Simulation summary

MACE-MPA-0 (machine-learned potential) run on Cs2AuGaI6 (P4/mmm, #123) finished: ΔE_f = -0.92 eV/atom
PBE run on Ni3Si (Pm-3m) finished: ΔE_f = -0.46 eV/atom [lab value: formation enthalpy = -149 kJ/mol (298 K)]
PET-OMat-S (machine-learned potential) run on Ti2NbGe6 (C222, #21) finished: ΔE_f = -0.39 eV/atom
PET-OMat-S (machine-learned potential) run on Cd4SeS3 (Pm-3m) finished: ΔE_f = -0.49 eV/atom
PBEsol run on YSc2Al3N6 (Amm2, #38) finished: ΔE_f = -1.46 eV/atom
LAK run on PtPdNiSi (Pmc21) (remark: doubtful: it includes the strain energy of another functional's geometry) finished: ΔE_f = -0.24 eV/atom
PBE run on Cs2VP2 (Ibam, #72) finished: ΔE_f = -0.51 eV/atom
LDA run on Al5NP2As2 (R3m) (remark: doubtful: it includes the strain energy of another functional's geometry) finished: ΔE_f = -0.58 eV/atom